Cs2PdBi2 [Cmcm], (010)-oriented surface, 15.1 Å thick film
functional: r2SCAN
electron affinity: 1.68 eV

rubidium hydrosulfide (RbHS) [Cmcm], (100)-oriented surface, 7.3 Å thick film
functional: r2SCAN
ionization energy: 4.41 eV

Nb5Se4 [I4/m], As at the Nb position (As_Nb) (12-fold site), 1/15 substitution
functional: HSE06
substitution energy: 1.14 eV

Sc2ZrO [P63/mmc]
functional: PBEsol
lowest optical phonon at the zone centre (negative if imaginary): 45.36 cm⁻¹